DFT-PBEsol gives the Re_Mn defect in Cu₄MnTe₄ [No. 121] (1 out of 4) a density of states within about 0.4 eV of the Fermi level of 0.387 states/eV per atom, a spin polarisation near the Fermi level of 37.87 %, a net spin moment of the cell of 11.95 μB and a largest spin moment on one atom of 3.737 μB. N12 predicts that YbIr(110) [No. 221] (9.3 Å slab) (remark: doubtful: this method may have relaxed the cell to another structure than the given one) has a density of states within about 0.2 eV of the Fermi level of 1.185 states/eV per atom. DFT-PBEsol predicts that the (100) surface of Ta2SnSe4 [Imm2] (8.5 Å film) has a calculated band gap of 0.00 eV. r2SCAN+SOC predicts that a neutral Ba vacancy (next to 3 Ir and 3 Zn) in Ba4IrCuZn2 [P-6m2] (32-atom cell) has a density of states within about 0.4 eV of the Fermi level of 0.684 states/eV per atom. DFT-r2SCAN predicts that the Zn_Cu defect (next to 1 Co, 1 Cu and 6 Sn) in CoAu₂Cu₃Sn₆ [No. 156] (1 out of 9) has a lattice constant a of 4.154 Å, a lattice constant c of 15.76 Å, a mean distance from the doped site to its 8 nearest neighbours of 2.728 Å and a change in volume per atom of 0.757 %. DFT-PBEsol gives MnRh2Sb [I4/mmm] a volume of 14.9 Å³ per atom. revTPSS gives ordered W₂.₅Mo₀.₅Ni [No. 115] a density of states within about 0.4 eV of the Fermi level of 1.032 states/eV per atom. DFT-PBEsol gives the neutral Cu_S defect in copper disulphide [No. 166] (calculated in a cell of 24 atoms) a density of states within about 0.4 eV of the Fermi level of 0.389 states/eV per atom.